When Hf6O11S (P21/c) is calculated with r2SCAN, the mass density is 9.91 g/cc, the energy relative to the most stable decomposition products is 27 meV per atom and the cohesive energy of the solid is 7.63 eV atom⁻¹.

When Zr4AlC3 (P6_3/mmc, no. 194) is calculated with r2SCAN, the mass density is 5.81 g/cc, the energy relative to the most stable decomposition products is 16 meV per atom, the cohesive energy of the solid is 7.04 eV atom⁻¹ and the total density of states (TDOS) at E_F is 0.18 per eV per atom.

When L12 Pd3Pb is calculated with r2SCAN, the mass density is 12.96 g/cc, the energy relative to the most stable decomposition products is -64 meV per atom, the cohesive energy of the solid is 4.10 eV atom⁻¹ and the total density of states (TDOS) at E_F is 0.17 per eV per atom. When it is measured, the density is 13.32 g/cm³ (zvyagintsevite).

When Sr3(AsO4)2 (R-3m, no. 166) is calculated with r2SCAN, the mass density is 4.96 g/cc, the energy relative to the most stable decomposition products is -162 meV per atom and the cohesive energy of the solid is 5.12 eV atom⁻¹.

We ran r2SCAN+rVV10 on BeGa2Te4 (I-4) and found that its mass density is 5.52 g/cc, its energy relative to the most stable decomposition products is -8 meV per atom and its cohesive energy of the solid is 3.26 eV atom⁻¹.

When Tl2S (Cmce, no. 64) is calculated with r2SCAN+rVV10, the mass density is 8.26 g/cc and the cohesive energy of the solid is 3.01 eV atom⁻¹. In the lab, Tl2S (R-3) shows a density of 8 g/cm³ (288 to 298 K) and a cohesive energy of 2.52 eV per atom (heats of formation).

When Nb6Si2O11 (P-3m1, no. 164) is calculated with r2SCAN, the mass density is 6.05 g/cc, the energy relative to the most stable decomposition products is 13 meV per atom and the cohesive energy of the solid is 6.73 eV atom⁻¹.

We ran r2SCAN on BaAl2Ge2 (P-3m1, no. 164) and found that its mass density is 4.50 g/cc, its energy relative to the most stable decomposition products is 17 meV per atom, its cohesive energy of the solid is 3.87 eV atom⁻¹ and its total density of states (TDOS) at E_F is 0.07 per eV per atom.